{"compound": "zincblende CdSe", "space_group": "F-43m", "system": "under uniaxial strain of -1.5% in the [001] direction", "method": "DFT-PBE", "lowest zone-centre optic mode frequency (negative when imaginary) [cm-1]": 155.3}
{"compound": "YInF6", "space_group": "P4/mmm", "method": "DFT (LDA)", "remark": "without LO-TO splitting", "maximum zone-center phonon frequency (no LO-TO splitting) [cm-1]": 589}